Calculated properties

transition-state theory on rev-vdW-DF2//r2SCAN+rVV10 gives the ligand transfer F* + B(CH3)3 → CH3* + BF(CH3)2, which hands CH3 to a top Si atom (originally bonded to 3 O and 1 F) on alpha-cristobalite SiO₂ (101) surface bearing 4.9 F per square nanometre (simulation cell with a 1.63 nm² cross-section parallel to the surface) (remark: r2SCAN+rVV10 missed its lab check on barriers) a log10 of the rate per empty site in s⁻¹ for gas-phase reactant at 1 Torr crossing the barrier at 150 °C of -19.6, a log10 of the rate per empty site in s⁻¹ for gas-phase reactant at 1 Torr crossing the barrier at 250 °C of -16.0, a log10 of the rate per empty site in s⁻¹ for gas-phase reactant at 1 Torr crossing the barrier at 350 °C of -13.6, a common logarithm of the elementary-step rate constant in s⁻¹ at 150 °C, referenced to the adsorbed state of -10.8, a common logarithm of the elementary-step rate constant in s⁻¹ at 250 °C, referenced to the adsorbed state of -6.8 and a common logarithm of the elementary-step rate constant in s⁻¹ at 350 °C, referenced to the adsorbed state of -4.1. transition-state theory on HSE06-D3(BJ)//r2SCAN+rVV10 with a CCSD(T) cluster correction predicts that the reaction Si-H* + SiH3(NMe2) → Si-SiH3* + HNMe2 (ligand exchange on a hydrogen-ended surface) on H/Si(100)-(2×1) with one H at each end of every dimer (calculated in a cell of 1.18 square nanometers) (remark: not checked against measurements) has a log10 reaction rate (s⁻¹ per free site, from the gas, 1 Torr, 100 °C) of -9.5, a log10 reaction rate (s⁻¹ per free site, from the gas, 1 Torr, 200 °C) of -7.3, a log10 reaction rate (s⁻¹ per free site, from the gas, 1 Torr, 300 °C) of -6.0, a log10 reaction rate (s⁻¹ per free site, from the gas, 1 Torr, 400 °C) of -5.0, a decadic logarithm of the unimolecular rate constant (s⁻¹) for reaction of the adsorbed complex at 100 °C of -3.6 and a decadic logarithm of the unimolecular rate constant (s⁻¹) for reaction of the adsorbed complex at 200 °C of -0.4. transition-state theory on HSE06-D3(BJ)//r2SCAN+rVV10 gives the reaction PCl3(g) → PCl2* + Cl* (dissociative adsorption; PCl2 goes to the Ge adatom and Cl to the Ge rest atom) at an adatom and the nearest rest atom (bare Ge and bare Ge) on clean Ge(111)-2×2 with adatoms (1.66 nm² cell) (remark: r2SCAN+rVV10 missed its lab check on barriers; a barrierless path may exist) a base-10 logarithm of the per-site rate (s⁻¹, per free site) of barrier crossing from the gas at 1 Torr and 300 °C of -0.3, a base-10 logarithm of the per-site rate (s⁻¹, per free site) of barrier crossing from the gas at 1 Torr and 400 °C of 0.0, a base-10 logarithm of the per-site rate (s⁻¹, per free site) of barrier crossing from the gas at 1 Torr and 500 °C of 0.2, a log k (base 10, s⁻¹) referenced to the adsorbed state, T = 300 °C of 4.0, a log k (base 10, s⁻¹) referenced to the adsorbed state, T = 400 °C of 5.2 and a log k (base 10, s⁻¹) referenced to the adsorbed state, T = 500 °C of 6.0.